Calculations on InZn2Pd2 (#127) with DFT-r2SCAN yield a mean Bader basin volume (Pd) of 18.3 Å³, a mean Bader basin volume (Zn) of 12.6 Å³ and a mean Bader basin volume (In) of 18.7 Å³.
With DFT-r2SCAN, we obtain for NiMoB2 (#11) a mean Bader basin volume (Mo) of 12.3 Å³, a mean Bader basin volume (Ni) of 9.7 Å³ and a mean Bader basin volume (B) of 7.3 Å³.
With r²SCAN+rVV10, we obtain for ZnCuSrBa (#160) a mean Bader basin volume (Ba) of 42.5 Å³, a mean Bader basin volume (Sr) of 39.6 Å³, a mean Bader basin volume (Cu) of 27.6 Å³ and a mean Bader basin volume (Zn) of 28.4 Å³.
Calculations on Rb2WBr2Cl4 (I4/mmm) with r²SCAN+U+rVV10 yield a mean Bader basin volume (Rb) of 27.6 Å³, a mean Bader basin volume (W) of 13.3 Å³, a mean Bader basin volume (Br) of 35.2 Å³ and a mean Bader basin volume (Cl) of 30.4 Å³.
Calculations on ZnCu3Ba4 (#25) with DFT-r2SCAN yield a mean Bader basin volume (Ba) of 38.4 Å³, a mean Bader basin volume (Cu) of 32.4 Å³ and a mean Bader basin volume (Zn) of 34.2 Å³.
With DFT-r2SCAN, we obtain for AuLaO3 (#57) a mean Bader basin volume (La) of 17.9 Å³, a mean Bader basin volume (Au) of 19.0 Å³ and a mean Bader basin volume (O) of 12.9 Å³.
With DFT-r2SCAN, we obtain for HfCuSr2S5 (#36) a mean Bader basin volume (Sr) of 18.2 Å³, a mean Bader basin volume (Cu) of 12.9 Å³, a mean Bader basin volume (Hf) of 12.4 Å³ and a mean Bader basin volume (S) of 27.7 Å³.
Calculations on Zn3Se2S (#9) with DFT-r2SCAN yield a mean Bader basin volume (Zn) of 14.1 Å³, a mean Bader basin volume (Se) of 30.3 Å³ and a mean Bader basin volume (S) of 26.8 Å³.
Calculations on SrLa2As3 (P-3m1) with r²SCAN+rVV10 yield a mean Bader basin volume (Sr) of 20.1 Å³, a mean Bader basin volume (La) of 23.1 Å³ and a mean Bader basin volume (As) of 38.1 Å³.
With r²SCAN+rVV10, we obtain for Bi2Ga2In (#127) a mean Bader basin volume (In) of 27.0 Å³, a mean Bader basin volume (Ga) of 20.1 Å³ and a mean Bader basin volume (Bi) of 30.3 Å³.
With DFT-r2SCAN, we obtain for Ba4Ca5 (I4/mmm) a mean Bader basin volume (Ba) of 47.8 Å³ and a mean Bader basin volume (Ca) of 57.4 Å³.
Calculations on Pd7La3As4 (#12) with DFT-r2SCAN yield a mean Bader basin volume (La) of 20.7 Å³, a mean Bader basin volume (Pd) of 18.6 Å³ and a mean Bader basin volume (As) of 20.4 Å³.